| compound | symmetry | case | functional | surface energy [J/m²] |
|---|---|---|---|---|
| (11-2) Sc2Ni6Ge surface | No. 12 | treated as non-magnetic | r²SCAN | 1.87 |